Computed values

According to rev-vdW-DF2, Ru(EtCp)2 adsorbed on Al-terminated RuAl(100) precovered with 2.5 CH3 per nm² (surface cell area 1.61 nm²) has a d_max(C-C) within the adsorbate of 1.53 Å and a longest ruthenium-carbon bond length in the adsorbate of 2.20 Å.
At the rev-vdW-DF2 level, Co(iPr-amd)2 adsorbed on Si-terminated CoSi2(111) precovered with 2.0 N(CH3)2 per nm² (1.49 nm² cell, iPr-amd: N,N'-diisopropylacetamidinate) shows a d_max(C-C) within the adsorbate of 1.54 Å, a longest cobalt-nitrogen bond length in the adsorbate of 1.91 Å, a longest carbon-nitrogen bond length in the adsorbate of 1.46 Å and an intra-adsorbate Co–C bond length of 2.36 Å.